[ωB97X-D3(BJ)] the gas-phase ligand exchange Rh(CH2CHCH2)3 + Zn(C2H5)2 → Rh(CH2CHCH2)2(C2H5) + Zn(CH2CHCH2)(C2H5): length of the reacting Rh–C bond in the first reactant = 2.13 angstrom, MBO of the reacting Rh–C bond in reactant 1 = 1.77, Rh partial charge in the first reactant (Hirshfeld scheme) = 0.39 e, length of the reacting Zn–C bond in the second reactant = 1.96 angstrom, MBO of the reacting Zn–C bond in reactant 2 = 0.97, net atomic charge of Zn in the second reactant from Hirshfeld analysis = 0.48 e